The reaction [C2H3O2]* + Mo(NMe2)4 → NMe2* + [C2H3O2]Mo(NMe2)3 (Mo(NMe2)4 = tetrakis(dimethylamido)molybdenum) at a full inhibitor layer of acetic acid (bound by AcOH + OH* → C2H3O2* + H2O; 3.4 per nm²) on amorphous SiO2 with 4.1 OH per nm² (1.45 nm² cell, gas at 10 Pa) was studied in transition-state theory on r2SCAN+rVV10 (remark: not checked against measurements; an unconfirmed saddle; one patch of a glass that a learned potential made; the slab has a lower form; with estimated vibrations), where its Arrhenius activation energy of the reaction from the adsorbed state (250 °C) equals 0.65 eV, its log10 of the prefactor of the reaction from the adsorbed state in s⁻¹ (250 °C) equals 13.1, its log10 of the rate constant of the reaction from the adsorbed state in s⁻¹ (250 °C) equals 6.8, its log10 of the reverse rate constant in s⁻¹ (250 °C) equals 5.7 and its log10 of the reaction probability per collision (250 °C) equals -8.9.